{"formula": "Ag2TeS3", "sg": "Cc", "case": "(010) surface, 17.0 Å film", "xc": "HISS+SOC", "computed min. direct gap [eV]": 2.914}
{"formula": "scandium niobium cobalt antimonide ScNbCo₂Sb₂", "sg": "Pmn2₁", "case": "(100) slab, thickness t = 10.5 Å", "xc": "DFT-LDA", "remark": "doubtful: the gap is so narrow that the bands may be crossed or inverted", "computed min. direct gap [eV]": 0.083}
{"formula": "Cd₃MgSSe₃", "sg": "Cm", "case": "(010) slab, thickness t = 4.2 Å", "xc": "hybrid DFT (HSE06)", "computed min. direct gap [eV]": 3.323}
{"formula": "Cd₂S₂Se₃Zn₃", "sg": "R3m", "case": "(112̄0) slab, thickness t = 8.0 Å", "xc": "r²SCAN+D4", "computed min. direct gap [eV]": 2.214}
{"formula": "niobium tin sulfide Nb₂Sn₃S₁₀", "sg": "C2/m", "case": "atomically thin sheet, 2-layer slab", "xc": "HSE06+D3(BJ)", "computed min. direct gap [eV]": 0.609}
{"formula": "calcium yttrium oxide CaYO₄", "sg": "Cm", "case": "(010) slab, thickness t = 7.5 Å", "xc": "SOGGA", "remark": "doubtful: the gap is so narrow that the bands may be crossed or inverted", "computed min. direct gap [eV]": 0.045}
{"formula": "AgBSe2", "case": "(110) film, about 8 Å thick (on the ordered crystal's own axes), with Te for the outermost Se", "xc": "hybrid DFT (HSE06)", "computed min. direct gap [eV]": 2.145}
{"formula": "cesium cadmium arsenide CsCdAs", "case": "(100)-cut slab, ~9 Å thick, indexed on the ordered crystal's axes, outermost As replaced by Sb", "xc": "HISS", "computed min. direct gap [eV]": 1.096}